Simulation summary

* N2O adsorbed on Ru(0001) precovered with 5.9 Cl per nm², 1.02 nm² cell: optB88-vdW//rev-vdW-DF2 (remark: the same calculation in rev-vdW-DF2 missed its lab check on clean surfaces; an adsorbed state may be short-lived) ΔΔE_ads vs. clean surface (positive = weaker binding) 0.44 eV
* HCOOH on (CH$_3$)$_3$CN/Mo(110) at a precoverage of 2.9 (CH$_3$)$_3$CN/nm², in-plane cell area 1.75 nm²: RPBE//rev-vdW-DF2 (remark: the same calculation in rev-vdW-DF2 missed its lab check on clean surfaces; the clean surface's cell may differ in width) ΔΔE_ads vs. clean surface (positive = weaker binding) 0.80 eV
* HCO coadsorbed with EtCp on Ir(111) (EtCp preadsorbed at 1.9 nm⁻²), in-plane cell area 1.61 nm²: r²SCAN+rVV10//rev-vdW-DF2 (remark: the same calculation in rev-vdW-DF2 missed its lab check on clean surfaces; the clean surface's cell may differ in width) ΔΔE_ads vs. clean surface (positive = weaker binding) 0.13 eV
* COOH adsorbed on Rh(111) precovered with hexafluoroacetylacetonate at 1.3 per nm², 1.57 nm² cell, hfac: hexafluoroacetylacetonate: optB88-vdW//rev-vdW-DF2 (remark: the same calculation in rev-vdW-DF2 missed its lab check on clean surfaces; the clean surface's cell may differ in width) ΔΔE_ads vs. clean surface (positive = weaker binding) -0.22 eV